Computed values

A (110)-oriented surface of RhPt5 [P4/mmm] (7.8 Å thick layer) was studied in SCAN+rVV10 (remark: doubtful), where its DOS within ~0.2 eV of E_F equals 1.573 states/eV per atom.

Within r²SCAN, a (100)-oriented surface of FePd8 [I4/mmm] (8.2 Å thick layer) is found to have a DOS within ~0.2 eV of E_F of 0.902 states/eV per atom, a spin polarisation in the vicinity of the Fermi level of -50.82 % and a largest on-site spin moment of 3.633 Bohr magnetons.

Within HSE06, Nb2Sn [I4/mmm] is found to have a DOS within ~0.2 eV of E_F of 0.329 states/eV per atom and a Fermi velocity averaged over the Fermi surface of 5.626 10⁵ m/s.

Within LDA, a (110)-oriented surface of Ta3Si [I-4] (14.4 Å thick layer) is found to have a DOS within ~0.2 eV of E_F of 0.787 states/eV per atom.

Within HSE06, a (11-20)-oriented surface of Zr3C2 [R-3m] (5.0 Å thick layer) is found to have a DOS within ~0.2 eV of E_F of 0.527 states/eV per atom.

A (110)-oriented surface of Zr4NbPd3 [P4/mmm] (12.0 Å thick layer) was studied in SG4, where its DOS within ~0.2 eV of E_F equals 1.199 states/eV per atom.

Within HSE06, a (100)-oriented surface of Sr2Ga3 [Fdd2] (13.0 Å thick layer) is found to have a DOS within ~0.2 eV of E_F of 0.498 states/eV per atom.

The (10-11) surface of V2WMo2 [R-3m] (7.2 Å film) was studied in r²SCAN, where its DOS within ~0.2 eV of E_F equals 1.026 states/eV per atom.

The (10-10) surface of Hf3Rh2PdAl3 [P-62m] (6.2 Å film) was studied in PBEsol, where its DOS within ~0.2 eV of E_F equals 1.007 states/eV per atom.

A (010)-oriented surface of PdAg5 [Cmmm] (12.0 Å thick layer) was studied in HSE12, where its DOS within ~0.2 eV of E_F equals 0.196 states/eV per atom.

A (10-11)-oriented surface of Cu2Sb3 [R-3c] (8.4 Å thick layer) was studied in PBEsol, where its DOS within ~0.2 eV of E_F equals 0.493 states/eV per atom.

Within PBEsol, ScAuZnIn [F-43m] (remark: doubtful) is found to have a DOS within ~0.2 eV of E_F of 0.354 states/eV per atom and a Fermi velocity averaged over the Fermi surface of 7.233 10⁵ m/s.